Compound  Space group  Case  Method  Result
Sc2RuSi2  C2/m  -  r²SCAN  resistivity temperature coefficient α at room temperature 0.39 % per K; resistivity ρ at T = 77 K 12 μΩ·cm; electrical resistivity ρ at room temperature of a 8 nm wire oriented along the most favourable of the three axes 110 μΩ·cm; current-weighted carrier mean free path ℓ (300 K) 3.5 nm; Drude scattering time τ at room temperature 11 fs; electron thermal conductivity ke at room temperature (WF law) 7.0 W m⁻¹ K⁻¹
orthorhombic Ag2CdGeS4  Pna21  -  r²SCAN  electronic part of the relative permittivity (εel) 6.26; phonon contribution to the static permittivity 2.94; n 2.50; Δn 0.052; R (below Eg) 0.184; optical polarizability 28.0 Å³ per formula unit
alpha-AgGaO2  R-3m  -  r²SCAN  axial thermal expansivity (1/a)(da/dT) at room temperature 10.0 ×10⁻⁶ K⁻¹; thermal expansion coefficient along the b axis at room temperature 10.0 ×10⁻⁶ K⁻¹; linear thermal expansion coefficient along the c axis at room temperature 4.1 ×10⁻⁶ K⁻¹
cubic Ir3Ge7  Im-3m  600 K  r²SCAN  median phonon mean free path for heat conduction 29 nm; thermal-conductivity-weighted median phonon group velocity 2.8 km/s; median τph (heat carriers) 7.9 ps